CsTmO2 in P63/mmc was studied in r2SCAN meta-GGA, where its E_f equals -2.95 eV/atom. Within r2SCAN meta-GGA, orthorhombic VSeBr in Pmmn (remark: the magnetic order is undecided) is found to have a largest atom-resolved magnetic moment of 1.89 μ_B, a μ0M of 0.31 T, a magnitude of the spin polarization at the Fermi level of 100 % and an energy of the lowest non-ferromagnetic order relative to the ferromagnetic state of 3 meV per magnetic atom. monoclinic LiGdTi2O6 in P2_1/m was studied in r2SCAN+U, where its calculated energy band gap equals 2.79 eV. Within r2SCAN+U, triclinic Mn3Fe3W2O12 in P1 is found to have a calculated smallest direct band-gap energy Eg,dir of 1.55 eV.